Computed values

SrGa2I4 (I4/mmm) by r2SCAN+rVV10 => ρ 4.42 g/cc, cohesive energy 2.94 eV/atom
indium niobate (#13) by r2SCAN+rVV10 => ρ 6.27 g/cc, signed distance to the hull of all other phases (positive above) -58 meV atom⁻¹, cohesive energy 6.03 eV/atom
KSbTe2 (R-3m) by r2SCAN+rVV10 => ρ 4.93 g/cc, signed distance to the hull of all other phases (positive above) -12 meV atom⁻¹, cohesive energy 2.79 eV/atom
Mo$_3$B$_2$ (#127) by DFT (r2SCAN) => ρ 9.05 g/cc, signed distance to the hull of all other phases (positive above) 21 meV atom⁻¹, cohesive energy 6.25 eV/atom, D(E$_F$) 0.47 per eV per atom [experiment: density = 9.071 g/cm³ (X-ray density)]